DFT results

We ran HSE06 on a neutral vacant N site (site 1 of 5) in Ga8N7P (Cm, #8) (32-atom simulation cell, with respect to the elemental phases) (remark: doubtful: it includes the strain energy of another functional's geometry) and found that its formation energy is 3.04 eV.
When a neutral Ge vacancy (site 3 of 6) in SnSiGe2 (Pmm2) (32-atom cell, from the pure elements) is calculated with SevenNet-0 (machine-learned potential), the formation energy is 1.50 eV.
When a neutral vacant Fe site (site 3 of 3) in Fe4HfTa (P-3m1, #164) (36-atom simulation cell, with respect to the elemental phases) is calculated with PET-OMat-S (machine-learned potential), the formation energy is 2.22 eV.
We ran r2SCAN on a neutral vacant Al site (next to 8 Al, 2 Nb and 2 W) in Al6NbW (C2/m, #12) (24-atom simulation cell, with respect to the elemental phases) and found that its formation energy is 0.75 eV.
We ran optPBE-vdW on a neutral vacant Bi site (next to 8 Bi and 4 La) in Bi6CaLa (P4/mmm, #123) (32-atom simulation cell, with respect to the elemental phases) (remark: doubtful: it includes the strain energy of another functional's geometry) and found that its formation energy is 0.59 eV.
When a neutral vacant La site (14-fold site) in GeLa5Si2 (Fmmm, #69) (32-atom simulation cell, with respect to the elemental phases) is calculated with MACE-MPA-0 (machine-learned potential), the formation energy is 0.88 eV.
We ran r2SCAN on neutral interstitial P in P4Pd4Zr3 (Immm, #71) (33-atom simulation cell, with respect to the elemental phases) (remark: doubtful: the cell, or its vacuum, may be too small for this result) and found that its formation energy is 1.51 eV.
When neutral Hf on the Fe site in CuFeHf2 (Fm-3m, #225) (32-atom simulation cell, with respect to the elemental phases) is calculated with PBEsol, the formation energy is 2.24 eV.
We ran r2SCAN on neutral Te on the S site in ordered CdS0.25Se0.5Te0.25 (Amm2, #38) (32-atom simulation cell, with respect to the elemental phases) and found that its formation energy is 0.42 eV.
When neutral interstitial Zr in Se8Sn2TaZr (P2/m, #10) (36-atom simulation cell, with respect to the elemental phases) is calculated with r2SCAN+D3(BJ), the formation energy is -2.56 eV.
When a neutral vacant Nb site (site 1 of 2) in Co12MoNb2Ta (I4mm, #107) (32-atom simulation cell, with respect to the elemental phases) is calculated with MACE-MPA-0 (machine-learned potential), the formation energy is 3.45 eV.
We ran r2SCAN on neutral Co on the Fe site in CoFePd2 (I4/mmm, #139) (32-atom simulation cell, with respect to the elemental phases) and found that its formation energy is 0.45 eV.
We ran MACE-MPA-0 (machine-learned potential) on a neutral O vacancy in Zr4C2NO (R-3m) (32-atom cell, from the pure elements) and found that its formation energy is 5.30 eV.
We ran HSE06 on a neutral As vacancy in Al4NPAs2 (Pmm2) (32-atom cell, from the pure elements) (remark: doubtful: it includes the strain energy of another functional's geometry) and found that its formation energy is 3.09 eV.
We ran r2SCAN on neutral As on the Zn site in AsCaHZn (R-3m, #166) (56-atom simulation cell, with respect to the elemental phases) and found that its formation energy is 2.33 eV.
When a neutral In vacancy (site 2 of 2) in MnIn2HfO6 (R3) (40-atom cell, from the pure elements) is calculated with BLYP (remark: doubtful: it includes the strain energy of another functional's geometry), the formation energy is 0.87 eV.
We ran r2SCAN+SOC on neutral Zr on the Hf site in Hf3NZr (Pm-3m, #221) (35-atom simulation cell, with respect to the elemental phases) (remark: doubtful: it includes the strain energy of another functional's geometry) and found that its formation energy is -0.05 eV.
We ran r2SCAN+SOC on a neutral vacant Cu site in Au3CuLa2 (Pmm2, #25) (24-atom simulation cell, with respect to the elemental phases) (remark: doubtful: it includes the strain energy of another functional's geometry) and found that its formation energy is 0.54 eV.
When neutral Ge on the Si site (site 1 of 8) in Ge5Si8Sn (R3m, #160) (42-atom simulation cell, with respect to the elemental phases) is calculated with SevenNet-0 (machine-learned potential), the formation energy is -0.06 eV.
When a neutral vacant Se site (site 1 of 5) in Pt2SSe5Ta (Cm, #8) (36-atom simulation cell, with respect to the elemental phases) is calculated with LDA (remark: doubtful: it includes the strain energy of another functional's geometry), the formation energy is 0.83 eV.
When a neutral Se vacancy in TaSnS3Se (P3m1) (24-atom cell, from the pure elements) is calculated with HSE06+D3(BJ) (remark: doubtful: it includes the strain energy of another functional's geometry), the formation energy is 2.53 eV.
When a neutral vacant vanadium site (14-fold site) in Ti4V9 (R-3m, #166) (Ti-rich environment, 52 atoms per supercell) is calculated with LDA (remark: doubtful: it includes the strain energy of another functional's geometry), the formation energy is 2.94 eV.
When a neutral vacant N site (next to 2 In and 4 Sc) in ordered Sc0.5In0.5N (Pmmm, #47) (24-atom simulation cell, with respect to the elemental phases) is calculated with HSE06 (remark: doubtful: it includes the strain energy of another functional's geometry), the formation energy is 3.15 eV.
When a neutral H interstitial defect in Mn3RuS6 (R-3, #148) (30-atom simulation cell, with respect to the elemental phases) is calculated with PBEsol (remark: not the ground state), the formation energy is 0.43 eV.
We ran PET-OMat-S (machine-learned potential) on a neutral B interstitial in Ga3Al4BN8 (Cm) (48-atom cell, from the pure elements) and found that its formation energy is 2.34 eV.
We ran MACE-MPA-0 (machine-learned potential) on a neutral vacant Ti site (site 2 of 2) in C5CrTi2V2 (R3m, #160) (40-atom simulation cell, with respect to the elemental phases) and found that its formation energy is 6.07 eV.
We ran HSE06+D3(BJ) on a neutral vacant Se site (site 3 of 4) in ordered In0.75Ga0.25Se (R3m, #160) (32-atom simulation cell, with respect to the elemental phases) (remark: doubtful: it includes the strain energy of another functional's geometry) and found that its formation energy is 3.20 eV.
When neutral Zn on the Pt site in PdPt2Zn4 (I4/mmm, #139) (28-atom simulation cell, with respect to the elemental phases) is calculated with PET-OMAD-S (machine-learned potential), the formation energy is 1.44 eV.
When a neutral H interstitial in H6Cu3NiO6Cl2 (R-3m) (36-atom cell, from the pure elements) is calculated with PBEsol (remark: doubtful: the cells may be in different spin or electronic states, so their differences needn't come from the stated change), the formation energy is -0.06 eV.
When neutral Si on the Cu site in Cu2MnS4Si (Pmn2_1, #31) (32-atom simulation cell, with respect to the elemental phases) is calculated with r2SCAN+rVV10, the formation energy is 2.86 eV.
When a neutral vacant Mg site (site 1 of 3) in CrMg6O8V (P4/mmm, #123) (32-atom simulation cell, with respect to the elemental phases) is calculated with r2SCAN (remark: doubtful), the formation energy is 1.31 eV.
We ran GAM on neutral interstitial C in COZr6 (R32, #155) (32-atom simulation cell, with respect to the elemental phases) (remark: doubtful: it includes the strain energy of another functional's geometry) and found that its formation energy is -0.25 eV.